First-principles data

PBE predicts that the (0001) face of corundum-type In2O3 (R-3c) (9.7 Å film) (remark: doubtful: it includes the strain energy of another functional's geometry) has an E_surf of 1.1 J/m^2. r2SCAN predicts that the (100) face of V2RuCoGe2 (Pmn21) (3.8 Å film) has an E_surf of 1.8 J/m^2. PBEsol gives the (101) face of KFe2As2 (I4/mmm) (3.6 Å film) a mean nearest-neighbour distance of 2.509 Å, a z_max − z_min of the slab's atomic positions of 2.674 Å and a closest atom–atom distance of 2.302 Å. r2SCAN gives CoNiCuSn (P21/m) a magnetization M of 0.4 Bohr magnetons per atom. rev-vdW-DF2 predicts that a neutral missing Hf atom in HfSeTe (P3m1) (27-atom cell) has a DOS within ~0.4 eV of EF of 0.341 states/eV per atom. PBEsol gives Al substituting for Ga in CsCl-type IrGa (Pm-3m) (1 in 16) a lattice parameter a of 3.020 Å, a mean distance between the dopant and its 8 nearest neighbours of 2.605 Å and a ΔV_atom/V_atom of -0.139 %. r2SCAN predicts that a neutral W-on-Mo antisite in MoWN2 (P-6m2) (32-atom cell) has a DOS within ~0.4 eV of EF of 0.505 states/eV per atom. LDA predicts that Al substituting for Ge (site 2 of 5) in Ge5Si3 (P3m1) (1 in 20) has a theoretical energy gap between occupied and unoccupied states of 0.000 eV and a theoretical largest Eg near the Fermi energy of 0.246 eV. LDA predicts that Ge substituting for Ga in GaAl3O6 (R3) (1 in 4) has a total spin moment per cell of 0.966 μB and a maximum local spin moment of 0.197 μB. PBE predicts that Ti2Pt2AlAs (Pmn21) (remark: doubtful: the average over energy may be far from the value at the Fermi level itself, and can even change the other way) has a DOS within ~0.4 eV of EF of 0.561 states/eV per atom. SevenNet-l3i5 (machine-learned potential) predicts that KSnO3 (P4mm) has a shear modulus (VRH average) of 12.70 GPa, an aggregate Young's modulus Y (VRH) of 35.11 GPa, a c11 of 97.93 GPa, a c12 of 58.69 GPa, a c13 of 29.97 GPa and a c33 of 53.46 GPa. r²SCAN+rVV10 gives a two-dimensional structure of H2CrO2 (Cmc21) (2 layers) (remark: not the ground state) a cleavage energy of 0.9 J/m^2. PET-MAD-S 1.6 (machine-learned potential) predicts that the (110) face of Rb4HCl3 (P4/mmm) (9.7 Å film) has an E_surf of 0.1 J/m^2. r2SCAN gives Ba3Au2 (R-3) a DOS within ~0.4 eV of EF of 0.846 states/eV per atom. r2SCAN predicts that Ga3Al2Sb5 (Imm2) has a lattice parameter a of 4.357 Å, a unit cell dimension b of 21.76 Å, a unit-cell edge length c of 6.148 Å, a volumetric mass density of 4.968 g cm⁻³, a mean nearest-neighbour distance of 2.660 Å and a closest atom–atom distance of 2.656 Å. PBE gives the (100) face of YCu2Ge2 (I4/mmm) (6.0 Å film) a DOS within ~0.2 eV of EF of 0.559 states/eV per atom. PBEsol gives FePtNi2 (Pmmm) an atomic volume of 12 Å^3/atom. PBEsol gives TiSn2SiO8 (P3m1) (remark: doubtful) a reciprocal of the direction-averaged inverse hole effective mass of 3.106 m_0. PBE gives the (110) face of B2 CsH (10.9 Å film) a theoretical bandgap of 2.1 eV. In experiments on CsH (Fm-3m), the band gap is 4.4 eV (at zero pressure). PBEsol gives Sn3O4 (P42/mbc) a ΔEf of -1.5 eV per atom. MACE-MPA-0 (machine-learned potential) predicts that Al4Sb3As (P-43m) has an atomic volume of 28 Å^3/atom. LDA gives the (11-20) surface of BaCa2Sb2 (P-3m1) (10.2 Å film) a CBM depth below vacuum of 2.8 eV. PBEsol gives a neutral missing Ta atom in TaNb2N3 (P-6m2) (24-atom cell, from the pure elements) (remark: doubtful: it includes the strain energy of another functional's geometry) an energy of formation of 4.3 eV. r2SCAN predicts that a two-dimensional structure of Pb3SiC2 has a DOS within ~0.4 eV of EF of 0.285 states/eV per atom.